Computed values

hydroxylated α-cristobalite SiO2(101) (single silanols, 4.9 OH/nm²), band of the antisymmetric deformation of CH3 bonded to N (12 modes per cell) at the reacting site after the step Zn-O-H* + Hf(NMe2)4 → Zn-O-Hf(NMe2)3* + HNMe2 (earlier: ZnMe2 binds at O-H and loses Me as CH4, then H2O replaces the grafted group's Me with OH, releasing CH4), slab model with a cell area of 1.6 nm² by DFT-PBEsol (remark: not checked against measurements; the product may have lower forms; rough, from few k-points) -> infrared intensity (per cell, summed over both in-plane directions) 77 km/mol
bare Ru(0001), band of the in-plane vibration of H bonded to three Ru (mixed with the bend of NH bonded to three Ru; 2 modes per cell) at the reacting site after the step NH2* → NH* + H* (earlier: NH2 is adsorbed alone), 1.0 nm² cell by r2SCAN+rVV10 (remark: not checked against measurements; the product may have lower forms) -> infrared intensity (per cell, field normal to the surface) 0.0 km/mol
otherwise H-passivated (110) surface of Si, band of the umbrella of CH3 bonded to Si (one mode per cell) at the reacting site after the step Ga(CH3)3(g) → Ga(CH3)2* + CH3* (at two bonded surface atoms (bare Si and bare Si)), slab model with a cell area of 1.3 nm² by r2SCAN+rVV10 (remark: not checked against measurements; the product may have lower forms) -> infrared intensity (per cell, field normal to the surface) 4.9 km/mol
bare β-Ga2O3(010), band of the Hf-O stretch of O bonded to two Ga and Hf (mixed with the Ga-O stretch of O bonded to two Ga and Hf; skeletal bend at Ga bonded to five O; one mode per cell) at the reacting site after the step HfCl4 → HfCl3* + Cl*, 1.4 nm² cell by rev-vdW-DF2 (remark: not checked against measurements; other bonds also changed, which the equation doesn't show; the product may have lower forms) -> infrared intensity (per cell, field normal to the surface) 25 km/mol
OH-terminated monoclinic ZrO2(001) (7.5 bridging OH nm⁻²), band of the O-H stretch of OH bonded to Mo and two Zr (one mode per cell) at the reacting site after the step O-H* + MoO2Cl2 → O-MoO2Cl* + HCl, slab model with a cell area of 1.1 nm² by DFT-PBEsol (remark: not checked against measurements; the product may have lower forms; rough, from few k-points) -> infrared intensity (per cell, summed over both in-plane directions) 150 km/mol
(0001) face of beta-Si3N4 carrying 6.0 NH2 sites and 6.0 NH sites per nm², band of the symmetric N-H stretch of weakly hydrogen-bonded NH2 bonded to Si (one mode per cell) at the reacting site before the step N-H* + B2H6 → N-B2H5* + H2, slab model with a cell area of 1.5 nm² by DFT-PBEsol (remark: not checked against measurements; rough, from few k-points) -> infrared intensity (per cell, summed over both in-plane directions) 230 km/mol